Calculated properties

Crystal  Case  Theory  Remark  Reactant-state energy measured from the neutral passivated site and a gas-phase H2 molecule at infinite separation [eV]  TS energy vs. isolated neutral passivated site + H2(g) [eV]  Energy of the reaction end point, taking the isolated charge-neutral passivated site plus H2(g) as zero [eV]
N dangling bond with three Ga back bonds close to the interface of Al2SiO5 on (0001) GaN  1.0 Å into the GaN from interface 2, the N face, (000-1), of GaN against Al2SiO5, total charge 0, reaction: N-H + H′2 → N-H′ + HH′  r²SCAN+rVV10  one path at one site in one model; not checked against measurements  0.02  2.17  0.02
an N dangling bond (backed by three Ga) near the interface of Al2O3 on GaN(0001)  1.0 Å into the GaN from interface 2, the N face, (000-1), of GaN against Al2O3, total charge 0, reaction: N-H + H′2 → N-H′ + HH′  r²SCAN+rVV10  one path at one site in one model; not checked against measurements  0.65  3.73  0.65